First-principles data

| Crystal | Symmetry | System | Functional | Result |
|---|---|---|---|---|
| InGa₅P₆ | Cm, No. 8 | -1.5% equibiaxial strain in (001) | PBE | distance from P to its farthest first-shell neighbor 2.522 Å; strain component in the direction normal to (001) 1.213 % |
| In₂AlPSb₂ | Cm, No. 8 | +0.8% equibiaxial strain in (001) | PBE | distance from P to its farthest first-shell neighbor 2.668 Å; strain component in the direction normal to (001) -0.710 % |
| ordered In₀.₆Ga₀.₂Al₀.₂P | Imm2, No. 44 | - | r2SCAN | distance from P to its farthest first-shell neighbor 2.542 Å |
| alpha-WP₂ | - | +2% equibiaxial strain in (100) | PBEsol | distance from P to its farthest first-shell neighbor 2.786 Å; strain component in the direction normal to (100) -1.164 % |
| Ga₆P₃As₂Sb | Cm, No. 8 | +2% equibiaxial strain in (010) | PBEsol | distance from P to its farthest first-shell neighbor 2.453 Å; strain component in the direction normal to (010) -0.997 % |
| ordered In₀.₇₅Ga₀.₂₅P | Cm, No. 8 | -0.75% equibiaxial strain in (001) | PBE | distance from P to its farthest first-shell neighbor 2.595 Å; strain component in the direction normal to (001) 0.590 % |
| Ga4P3As | Cm | +1.5% uniaxial strain along [010] | PBE | distance from P to its farthest first-shell neighbor 2.416 Å; average lateral strain -0.321 % |
| MnPS₃ | C2/m, No. 12 | -1.6% equibiaxial strain in (001) | rev-vdW-DF2 | distance from P to its farthest first-shell neighbor 2.218 Å; strain component in the direction normal to (001) 0.662 % |
| GaAlNP | Cm | +0.8% biaxial strain in the (001) plane | r2SCAN | distance from P to its farthest first-shell neighbor 2.382 Å; strain component in the direction normal to (001) -0.672 % |
| Nb₃AsP₂ | Cm, No. 8 | +1% equibiaxial strain in (010) | r2SCAN | distance from P to its farthest first-shell neighbor 2.579 Å; strain component in the direction normal to (010) -0.861 % |
| TaPO₅ | C2/c, No. 15 | -3.6% equibiaxial strain in (100) | r2SCAN | distance from P to its farthest first-shell neighbor 1.532 Å; strain component in the direction normal to (100) 0.609 % |
| In4AlP5 | Cm | -0.75% uniaxial strain along [010] | PBEsol | distance from P to its farthest first-shell neighbor 2.554 Å; average lateral strain 0.210 % |
| Pt₂InP | Pmn2₁, No. 31 | - | PBEsol | distance from P to its farthest first-shell neighbor 2.679 Å |
| ordered ZnSnP₁.₅As₀.₅ | C2, No. 5 | +2% equibiaxial strain in (010) | PBEsol | distance from P to its farthest first-shell neighbor 2.541 Å; strain component in the direction normal to (010) -2.096 % |
| TaWMo₄P₆ | Pmm2, No. 25 | - | PBEsol | distance from P to its farthest first-shell neighbor 2.490 Å |
| In₃Al₃P₄As₂ | Cm, No. 8 | -0.8% equibiaxial strain in (010) | PBEsol | distance from P to its farthest first-shell neighbor 2.556 Å; strain component in the direction normal to (010) 0.609 % |
| ordered In₀.₇₅Ga₀.₂₅P₀.₅As₀.₅ | Amm2, No. 38 | at 0.5 gigapascals | PBEsol | distance from P to its farthest first-shell neighbor 2.547 Å; relative change in volume ΔV/V_0 -0.761 % |
| Li₃PS₂Se₂ | Fmm2, No. 42 | under uniaxial strain of -4.5% in the [001] direction | PBE | distance from P to its farthest first-shell neighbor 2.229 Å; average lateral strain 0.954 % |
| ordered GaP₀.₄As₀.₆ | Cm, No. 8 | under uniaxial strain of +3% in the [100] direction | PBEsol | distance from P to its farthest first-shell neighbor 2.412 Å; average lateral strain -0.549 % |
| MoFeP | Pnma, No. 62 | under uniaxial strain of +1.5% in the [001] direction | PBEsol | distance from P to its farthest first-shell neighbor 2.573 Å; average lateral strain -0.415 % |
| ZrP₂ | Pnma, No. 62 | under uniaxial strain of -1% in the [010] direction | PBEsol | distance from P to its farthest first-shell neighbor 2.791 Å; average lateral strain 0.238 % |